DFT results

Crystal, Space group, System, Functional, Remark, Result
CaMgZn₂Se₄ (calcium magnesium zinc selenide), "Amm2, no. 38", -, PET-OMAD-S (machine-learned potential), -, cell volume per atom 27 A^3/atom
BaSe₂ (barium selenide), "C2/c, no. 15", -, PBEsol, doubtful, average high-frequency dielectric constant 10.54; directionally averaged long-wavelength refractive index 3.247
Ir₃Co₄ intermetallic, "R-3m, no. 166", "(11-20) surface plane, 3.9 Å film", LDA, -, N(E) within ~0.2 eV of E_F 1.712 states/eV per atom; spin polarisation near the Fermi level -35.01 %; largest local spin magnetic moment μ_spin 1.863 μB
CdHgZn6Te3Se5, Cm, -, HSE06, doubtful: it includes the strain energy of another functional's geometry, mixing energy relative to CdHgZn₆Te₈ and CdHgZn₆Se₈ in the Cm structure 24.66 meV/atom
MgLa₂Ge₂ (magnesium lanthanum germanide), "P4/mbm, no. 127", "neutral Ge on the Mg site, 30-atom cell, from the pure elements", PBEsol, -, E_form 0.2 eV
Hf₃Co₂Cu₃ intermetallic, "P-62m, no. 189", -, HSE06, -, N(E) within ~0.4 eV of E_F 0.543 states/eV per atom
Zn₂Al₁₀Ga₃P₆As₉, "P1, no. 1", close pair, GFN1-xTB (tight binding), -, pair interaction energy (negative = attractive) 0.106 eV
MnAu₁₄Ge (manganese gold germanide), "Amm2, no. 38", -, PBEsol, -, cell parameter a 9.359 Å; unit-cell parameter b 5.812 Å; unit cell dimension c 9.942 Å
Zr₂Hf₃S₉Te, "Cm, no. 8", "sheet, 1 layer", HSE06+D3, -, cleavage energy 0.2 J/m2
BaMg2P2O8, P-3, -, SevenNet-0 (machine-learned potential), -, bulk modulus B_0 65 GPa
NbRuNiAl, I-4m2, -, PBEsol, -, N(E) within ~0.4 eV of E_F 0.672 states/eV per atom
Cs₃IrO₄ (cesium iridium oxide), "I4/mmm, no. 139", "N incorporated on the O sublattice, 1 in 16", r2SCAN, -, net spin magnetization integrated over the cell 7 μB; largest local spin magnetic moment μ_spin 0.786 μB